r²SCAN+rVV10 run on C₂₂H₂₄N₆O₁₂Zn₂ (#2) finished: bulk modulus K = 24 GPa
r²SCAN run on Y2NiPd3Ge4 (P-4m2) finished: number of 4d electrons per yttrium atom in filled states = 2.0, Y 4d-band center vs. EF (occupied states) = -2.51 eV, number of 3d electrons per nickel atom in filled states = 8.9, Ni 3d-band center vs. EF (occupied states) = -1.82 eV, number of 4d electrons per palladium atom in filled states = 9.2, Pd 4d-band center vs. EF (occupied states) = -3.97 eV
r²SCAN+rVV10 run on La₃AuN (#127) finished: nearest-neighbour La–N distance = 2.55 Å, nearest-neighbour La–Au distance = 3.16 Å
r²SCAN run on Hf6MoAl (I4/mmm) finished: real part ε1 of the complex permittivity for 633 nm light = -0.39, imaginary part of the dielectric constant at a wavelength of 633 nm = 24